Calculated properties

Compound  Space group  Case  Functional  Remark  ΔE_sub [eV]
Pt₃Ag  I4/mmm  Mg dopant on an Ag site (Mg_Ag), sublattice concentration 1/8  r2SCAN+SOC  doubtful: it includes the strain energy of another functional's geometry  -2.4
Hf₂ZrCN₂  C2/m  H dopant on a N site (H_N), sublattice concentration 1/10  r²SCAN  -  3.4
NbRu2Al  Fm-3m  W substituting for Nb, 1 in 8  HSE  -  1.7
perovskite strontium hafnium sulfide  Pnma  Pb dopant on a Sr site (Pb_Sr), sublattice concentration 1/8  DFT-LDA  doubtful: it includes the strain energy of another functional's geometry  3.7
CuHg2BSe4  I-4  Zn substituting for Cu, 1 in 5  GGA-PBEsol  -  -0.2
Ti2C  I41/amd  O substituting for C, 1 in 8  HSE  -  -3.0
Li2Nb2Se3S  P3m1  Ti substituting for Nb (next to 3 S and 3 Se), 1 in 8  HSE  doubtful: it includes the strain energy of another functional's geometry  -0.1
SrRuGe₃  I4mm  Os dopant on a Ru site (Os_Ru), sublattice concentration 1/5  HSE  doubtful: it includes the strain energy of another functional's geometry  0.7
MgIrP  Pnma  Zn dopant on a Mg site (Zn_Mg), sublattice concentration 1/8  HSE  -  1.2
L21 Co₂FeSi  -  Rh dopant on a Si site (Rh_Si), sublattice concentration 1/8  SevenNet-0 (machine-learned potential)  -  1.3
RbTlS₅  Cm  Cl dopant on a S site (Cl_S) (site 3 of 3), sublattice concentration 1/20  r²SCAN  -  0.1
MgBi2O6  P42/mnm  Co substituting for Bi, 1 in 8  HSE  -  2.5
BaLa₂Se₃  P3̄m1  Cl dopant on a Se site (Cl_Se) (next to 3 Ba and 3 La), sublattice concentration 1/12  r²SCAN  -  0.6
niobium diboride  P3̄m1  W dopant on a Nb site (W_Nb), sublattice concentration 1/18  GAM  -  1.5
chalcopyrite cadmium silicon phosphide  -  Te dopant on a Si site (Te_Si), sublattice concentration 1/10  SevenNet-l3i5 (machine-learned potential)  -  1.7
In₄NAs₃  P4̄m2  Si dopant on a N site (Si_N), sublattice concentration 1/4  rev-vdW-DF2  doubtful: it includes the strain energy of another functional's geometry  0.0
Pt₄Cu₃Al  C2/m  Au dopant on a Pt site (Au_Pt), sublattice concentration 1/16  DFT-LDA  doubtful: it includes the strain energy of another functional's geometry  0.4
Zr₄Co₇Ge₆  Im3̄m  Sb dopant on a Ge site (Sb_Ge), sublattice concentration 1/12  r²SCAN  -  1.0
CaZnIn₅  P4/mmm  Na dopant on a Ca site (Na_Ca), sublattice concentration 1/4  HSE  -  1.1
Hf₃Se  Cmcm  Nb dopant on a Hf site (Nb_Hf) (15-fold site), sublattice concentration 1/18  r²SCAN  -  0.8
BaMgPt₂Al  I4̄m2  Pd dopant on a Pt site (Pd_Pt), sublattice concentration 1/10  r2SCAN+rVV10  doubtful: it includes the strain energy of another functional's geometry  0.6
HfGa₇  Fm3̄m  Si dopant on a Ga site (Si_Ga) (next to 12 Ga), sublattice concentration 1/28  GGA-PBEsol  -  0.6
D022 tantalum trialuminide  -  Re dopant on an Al site (Re_Al) (site 1 of 2), sublattice concentration 1/27  vdW-DF3-opt1  doubtful: it includes the strain energy of another functional's geometry  1.6
Zr₄RhCu₃  R3̄m  Au dopant on a Rh site (Au_Rh), sublattice concentration 1/4  SOGGA  doubtful: it includes the strain energy of another functional's geometry  0.7
tetragonal SrTiO3  I4/mcm  Pt substituting for Ti, 1 in 8  MS-B86bl  doubtful: it includes the strain energy of another functional's geometry  8.3
Pd₃In₂S₂  R3̄m  N dopant on a S site (N_S), sublattice concentration 1/8  r2SCAN+rVV10  -  2.5
Au₇In₆Sn₂  R3  Ge dopant on an In site (Ge_In) (11-fold site), sublattice concentration 1/12  GGA-PBEsol  -  0.3
ScMn₃Ni₈  P3m1  Cu dopant on a Ni site (Cu_Ni) (site 1 of 4), sublattice concentration 1/24  GGA-PBEsol  -  0.3
K₃H₂GeNO₃  P1̄  In dopant on a Ge site (In_Ge), sublattice concentration 1/4  HSE  -  4.2
BaCaMgAu₂  I4̄m2  Cd dopant on a Mg site (Cd_Mg), sublattice concentration 1/5  GGA-PBEsol  -  -0.1
Ga2Al4As5Sb  Cm  S substituting for As (site 2 of 5), 1 in 15  GGA-PBEsol  doubtful  -0.1
beta-MoGe2  I4/mmm  Au substituting for Ge, 1 in 18  r²SCAN  -  1.8